Calculations on a single Au adatom at a close-packed step of Au(100) with r²SCAN+rVV10 yield a total-energy difference, adatom at the base of the step minus adatom on the terrace of -0.195 eV.